1. C15 YPt$_2$(100)/pyrite CoS$_2$(100): r2SCAN+rVV10 work of separation 2.34 J/m2, d$_{min}$ (film–substrate) 2.28 Å, work function of the film minus that of the substrate -1.67 eV
2. D03 Fe$_3$Al(111)/hexagonal Pr(0001): r2SCAN+rVV10 work of separation 2.88 J/m2, d$_{min}$ (film–substrate) 2.58 Å, work function of the film minus that of the substrate 0.45 eV
3. cubic CdSe(110)/rhombohedral SrCN$_2$(11$\bar{2}$0): r2SCAN+rVV10 work of separation 0.76 J/m2, d$_{min}$ (film–substrate) 2.29 Å, interfacial dipole 1.90 eV
4. P42/nmc ZrO2(100) on F-43m GaN(110): r2SCAN+rVV10 work of separation 1.79 J/m2, d$_{min}$ (film–substrate) 1.88 Å, interfacial dipole -1.06 eV